SiSn (space group R3̄m), biaxially strained by +1% in the (112̄0) plane by PET-OMat-S (machine-learned potential) (remark: without LO-TO splitting) → top optical phonon 424 cm-1
Zn₂SeTe (space group P3m1) by DFT-PBE (remark: doubtful: it includes the strain energy of another functional's geometry) → energy of formation -0.5 eV/atom
Sr2Ca2As2O (space group Cmm2), -1% biaxial strain in the (100) plane by DFT (r2SCAN) → volume 25 Å³/atom
MnPtCo₂ (space group Cmm2), same cell size and shape as MnFeCo₂ by DFT-PBE → net moment 1.4 μB/atom
lithium gallium oxide (LiGaO₂) (space group P4/mmm), +1.6% strain applied along the [001] axis by PBEsol+D3(BJ) → hole mass (harmonic mean over directions) 1.162 m_e, energy relative to the unstrained cell 3.276 meV/atom, uniaxial stress, positive in tension 7.880 GPa
Ta4VN5 (space group I4/m) by DFT-PBEsol → calculated band gap 0.0 eV
LaYAl2O6 (space group I-42m) by PBE0@PBE → calculated band gap 6.2 eV
V₃AgZn₈ (space group P4/mmm) by DFT-PBE (remark: doubtful) → net moment 0.1 μB/atom
zincblende SiGe (space group F4̄3m) by DFT-PBE → bulk modulus 74 GPa
Zn₄SbB₃O₁₀ (space group Cm) by MACE-MPA-0 (machine-learned potential) (remark: without LO-TO splitting) → top optical phonon 1325 cm-1
InGaAlP3 (space group P3m1) by DFT-PBEsol → transverse speed of sound in a polycrystal 3.305 km/s, elastic Debye temperature 391.3 K
LiCu₇O₄ (space group C2/m) by MACE-MPA-0 (machine-learned potential) → volume 13 Å³/atom
HgSnSeTe (space group P6̄m2) by SCAN (remark: doubtful: it includes the strain energy of another functional's geometry) → energy of formation 0.0 eV/atom
Y₂BiO₂ (space group I4/mmm), biaxially strained by +0.75% in the (001) plane by DFT-PBE → volume 21 Å³/atom
RuFeS₄ (space group P2/m) by DFT (r2SCAN) → elastic Debye temperature 640.4 K
CdHgS₂ (space group P4̄m2) by RPBE → elastic constant C33 57.94 GPa, elastic constant C44 23.20 GPa, Poisson's ratio (Hill average) 0.351, longitudinal speed of sound in a polycrystal 3.473 km/s, transverse speed of sound in a polycrystal 1.663 km/s, elastic Debye temperature 184.0 K